Simulation summary

aluminum phosphide AlP (No. 136) by DFT (r2SCAN) → Pugh's ductility index (B/G) 2.37, longitudinal wave velocity 7.59 km/s, sound velocity v_T (shear mode) 3.95 km/s, average sound velocity 4.42 km/s, Debye temperature T_D 473 K, theoretical minimum κ_L 1.1 W/mK; vs lab value: AlP (F-43m): Debye temperature 687 K (300 K)
Sc-Hf-Zr compound Sc4Hf4Zr (No. 12) by DFT (r2SCAN) → computed band gap 0.0 eV
CsAlSiO4 (Pna21) by DFT (r2SCAN) → stiffness matrix element C44 53.0 GPa, stiffness matrix element C55 20.8 GPa, stiffness matrix element C66 42.1 GPa
scandium palladium silicide Sc2PdSi3 (No. 8) by DFT (r2SCAN) → nearest-neighbour Pd–Si distance 2.40 Å, closest Si–Si contact distance 2.46 Å, nearest-neighbour Sc–Si distance 2.81 Å
potassium magnesium cadmium arsenide KMg2Cd2As3 (No. 166) by r2SCAN+rVV10 → per-atom electron population of the occupied K(3p) states 6.0, centre of gravity of the occupied K 3p states with respect to the top of the valence band -14.30 eV, per-atom electron population of the occupied Cd(4d) states 10, centre of gravity of the occupied Cd 4d states with respect to the top of the valence band -8.78 eV, per-atom electron population of the occupied As(4s) states 1.8, centre of gravity of the occupied As 4s states with respect to the top of the valence band -10.77 eV
radium cobalt hydride Ra3Co2H12 (No. 164) by r2SCAN + SOC → SOC-induced valence-band spin splitting 0.00 meV, spin-splitting parameter α of the valence band 0.00 eV Å, energy separation of the spin-split conduction bands 0.00 meV, linear spin-splitting coefficient of the conduction band 0.00 eV Å
Ba-Au-Zn compound Ba2Au5Zn5 (No. 38) by DFT (r2SCAN) → interband contribution to ε_2 at 3 eV 9.5, interband contribution to ε_2 at 5 eV 5.2
rubidium potassium manganese iodide RbKMnI4 (No. 11) by r2SCAN+U+rVV10 → per-atom electron population of the occupied I(5p) states 5.6, centre of gravity of the occupied I 5p states with respect to the top of the valence band -1.27 eV
Y-Pt-In compound Y4PtIn3 (No. 123) by DFT (r2SCAN) → orbital-resolved DOS at E_F for Y 4d (eV⁻¹ per Y atom) 0.65, orbital-resolved DOS at E_F for Pt 5d (eV⁻¹ per Pt atom) 0.24, orbital-resolved DOS at E_F for In 5s (eV⁻¹ per In atom) 0.038, orbital-resolved DOS at E_F for In 5p (eV⁻¹ per In atom) 0.29
MoO(HSO4)(SO4) (No. 14) by r2SCAN+U+rVV10 → heat of formation -1.5 eV atom⁻¹
sodium osmium nitride Na3OsN3 (No. 63) by r2SCAN shifted to the HSE06 gap → real part of the refractive index for E ∥ a at 589 nm 2.24, refractive index along the b axis at 589 nm 2.20, index of refraction along c at a wavelength of 589 nm 1.87
Sr6RuIr2O12 (C2/m) by DFT (r2SCAN) → Ru atomic magnetic moment μ(Ru) 1.14 Bohr magnetons, Ir atomic magnetic moment μ(Ir) 0.44 Bohr magnetons